ωB97X-D3(BJ) gives the vapor-phase oxidative addition reaction between Ir(acac)(CO) and HBr yielding IrH(acac)Br(CO) (acac: acetylacetonate) a Br-H distance (broken bond, in the product) of 2.94 Å, a Br-H Mayer bond order (broken bond, in the product) of 0.03, a Ir-Br distance (new bond in the product) of 2.42 Å, a Ir-Br Mayer bond order (new bond in the product) of 0.85, a Ir-H distance (new bond in the product) of 1.53 Å and a Ir-H Mayer bond order (new bond in the product) of 0.97.